{"formula": "BaMgNa2O8P2", "sg": "P-3, trigonal", "case": "(0001) plane strained biaxially by -1.5%", "xc": "PBE", "lowest zone-center optical phonon frequency (negative if imaginary) [1/cm]": 86.98, "average high-frequency dielectric constant": 2.798, "mean long-wavelength refractive index": 1.673, "birefringence (ne − no)": -0.002}
{"formula": "B2N7Sc5", "sg": "R3m, rhombohedral", "xc": "PET-OMat-S (machine-learned potential)", "lowest zone-center optical phonon frequency (negative if imaginary) [1/cm]": -306.9}
{"formula": "Al3AsNP", "sg": "P3m1, trigonal", "case": "(0001) plane strained biaxially by -1%", "xc": "PBEsol", "lowest zone-center optical phonon frequency (negative if imaginary) [1/cm]": 72.74}
{"formula": "B2 AgMg", "sg": "Pm-3m, cubic", "case": "(111) plane strained biaxially by +0.75%", "xc": "vdW-DF-C09", "lowest zone-center optical phonon frequency (negative if imaginary) [1/cm]": 210.8}
{"formula": "Mo2S8TaW", "sg": "Pmm2, orthorhombic", "xc": "GFN1-xTB (tight binding)", "lowest zone-center optical phonon frequency (negative if imaginary) [1/cm]": 20.46}
{"formula": "KLiO6Ta2", "sg": "R3, rhombohedral", "xc": "r2SCAN", "lowest zone-center optical phonon frequency (negative if imaginary) [1/cm]": 40.05}
{"formula": "BeHgS2", "sg": "R3m, rhombohedral", "xc": "MACE-MPA-0 (machine-learned potential)", "lowest zone-center optical phonon frequency (negative if imaginary) [1/cm]": 67.01}
{"formula": "Mg2O3Zn", "sg": "I4/mmm, tetragonal", "case": "(001) plane strained biaxially by +1.6%", "xc": "PBEsol", "lowest zone-center optical phonon frequency (negative if imaginary) [1/cm]": 153.0, "average high-frequency dielectric constant": 3.875, "mean long-wavelength refractive index": 1.968, "birefringence (ne − no)": -0.044}
{"formula": "rutile titanium dioxide", "sg": "P42/mnm, tetragonal", "case": "(100) plane strained biaxially by -3%", "xc": "rigid-ion Morse (force field)", "lowest zone-center optical phonon frequency (negative if imaginary) [1/cm]": 222.4}
{"formula": "HfS4Ti", "sg": "P-3m1, trigonal", "case": "+2% equibiaxial strain in (0001), other strain components zero", "xc": "rev-vdW-DF2", "lowest zone-center optical phonon frequency (negative if imaginary) [1/cm]": -25.23}
{"formula": "Al3AsPSb", "sg": "P3m1, trigonal", "xc": "r2SCAN", "lowest zone-center optical phonon frequency (negative if imaginary) [1/cm]": 59.12}
{"formula": "CaH2 (calcium hydride)", "sg": "Fm-3m, cubic", "xc": "AM05", "lowest zone-center optical phonon frequency (negative if imaginary) [1/cm]": 678.9}
{"formula": "Hg2S2SeZn", "sg": "P3m1, trigonal", "xc": "PET-OMAD-S (machine-learned potential)", "lowest zone-center optical phonon frequency (negative if imaginary) [1/cm]": 21.91}
{"formula": "cubic cesium hexafluoroaluminate", "case": "uniaxially strained by +2% along [111], zero transverse strain", "xc": "r2SCAN", "lowest zone-center optical phonon frequency (negative if imaginary) [1/cm]": -33.54, "average high-frequency dielectric constant": 2.186, "mean long-wavelength refractive index": 1.479, "birefringence (ne − no)": -0.002}
{"formula": "MnFePd6", "sg": "Fm-3m", "xc": "PET-OMat-S (machine-learned potential)", "lowest zone-center optical phonon frequency (negative if imaginary) [1/cm]": 59.91}
{"formula": "AsBrMo", "sg": "R3m, rhombohedral", "case": "pressurized to 0.5 GPa", "xc": "PET-MAD-S 1.6+D3(BJ) (machine-learned potential)", "lowest zone-center optical phonon frequency (negative if imaginary) [1/cm]": 144.6}
{"formula": "GeSSe", "sg": "P3m1", "xc": "PBE+D3(BJ)", "lowest zone-center optical phonon frequency (negative if imaginary) [1/cm]": 144.0}
{"formula": "As4CZr4", "sg": "I4/mmm, tetragonal", "case": "-3.6% equibiaxial strain in (001), other strain components zero", "xc": "PBEsol", "lowest zone-center optical phonon frequency (negative if imaginary) [1/cm]": -93.70}
{"formula": "CdPbSSe", "sg": "P4/mmm, tetragonal", "xc": "PET-OMat-S (machine-learned potential)", "lowest zone-center optical phonon frequency (negative if imaginary) [1/cm]": -79.35}
{"formula": "AlBa2O6Sb", "sg": "P4/mmm, tetragonal", "xc": "SevenNet-l3i5 (machine-learned potential)", "lowest zone-center optical phonon frequency (negative if imaginary) [1/cm]": 107.3}
{"formula": "Fe4Co5Ni", "sg": "P4/mmm", "xc": "PET-OMat-S (machine-learned potential)", "lowest zone-center optical phonon frequency (negative if imaginary) [1/cm]": 90.52}
{"formula": "alpha-germanium telluride", "sg": "R3m, rhombohedral", "case": "+1.6% equibiaxial strain in (11-20), other strain components zero", "xc": "r2SCAN", "lowest zone-center optical phonon frequency (negative if imaginary) [1/cm]": 102.7}
{"formula": "InS2Sb", "sg": "R-3m, rhombohedral", "xc": "PET-OMAD-S (machine-learned potential)", "lowest zone-center optical phonon frequency (negative if imaginary) [1/cm]": 57.71}
{"formula": "Li9Ge4", "sg": "P63/mmc", "xc": "PET-OMAD-S (machine-learned potential)", "lowest zone-center optical phonon frequency (negative if imaginary) [1/cm]": 35.05}
{"formula": "WS2 (tungsten disulfide)", "case": "isolated sheet, in-plane strain: +0.75%, biaxial", "xc": "Stillinger-Weber (force field)", "lowest zone-center optical phonon frequency (negative if imaginary) [1/cm]": 276.6}
{"formula": "AlNaPb", "sg": "P4/nmm, tetragonal", "xc": "SevenNet-l3i5 (machine-learned potential)", "lowest zone-center optical phonon frequency (negative if imaginary) [1/cm]": -43.33}
{"formula": "AgAl2CuS4", "sg": "I-4, tetragonal", "xc": "PBE+D3", "lowest zone-center optical phonon frequency (negative if imaginary) [1/cm]": 68.24}
{"formula": "chalcopyrite ZnSnP2", "sg": "I-42d", "xc": "PBEsol", "lowest zone-center optical phonon frequency (negative if imaginary) [1/cm]": 79.66}
{"formula": "hexagonal-diamond germanium", "xc": "GFN1-xTB (tight binding)", "lowest zone-center optical phonon frequency (negative if imaginary) [1/cm]": 48.71}
{"formula": "Fe2CoPd", "sg": "R3m", "xc": "PET-OMat-S (machine-learned potential)", "lowest zone-center optical phonon frequency (negative if imaginary) [1/cm]": 43.90}
{"formula": "CdGeH2O4", "sg": "Pm, monoclinic", "xc": "MACE-MPA-0 (machine-learned potential)", "lowest zone-center optical phonon frequency (negative if imaginary) [1/cm]": 106.4}
{"formula": "Ag3Ni2Sr", "sg": "P6/mmm, hexagonal", "xc": "MACE-MPA-0 (machine-learned potential)", "lowest zone-center optical phonon frequency (negative if imaginary) [1/cm]": 59.05}